Crystal & Case & Theory & Remark & Lower bound on the base-10 logarithm of the uptake rate on Ru(0001) relative to SiOCH at 150 °C & Lower bound on the base-10 logarithm of the uptake rate on Ru(0001) relative to SiOCH at 250 °C & Lower bound on the base-10 logarithm of the uptake rate on Ru(0001) relative to SiOCH at 350 °C & Upper limit of log10 of the uptake rate on Ru(0001) over that on SiOCH at 150 °C & Upper limit of log10 of the uptake rate on Ru(0001) over that on SiOCH at 250 °C & Upper limit of log10 of the uptake rate on Ru(0001) over that on SiOCH at 350 °C \\
\hline
pristine Ru(0001) against a methylated amorphous SiO$_{2}$ model of SiOCH bearing 2.8 Si-CH$_{3}$ and 1.4 OH groups per nm² & initial uptake of (1-ethyl-1,4-cyclohexadiene)(ethylbenzene)ruthenium after the inhibitor acetylacetone (enol) (100 Pa; a layer with a one-molecule gap in each cell wherever it stays), under 10 Pa of precursor & transition-state theory on optB88-vdW//r2SCAN+rVV10 (no better than guessing on published processes) & r2SCAN+rVV10 missed its lab check on sticking probabilities; first steps on ideal surfaces, not a film's selectivity; one patch of a glass that a learned potential made; the limits are for a further step that takes 1 s or no time; the slab may have a lower form; this approach missed its lab check on selectivity; uptake on Ru(0001) is rough; uptake on SiOCH may be too low & -6.8 & -5.1 & -3.9 & -4.9 & -0.9 & 0.9 \\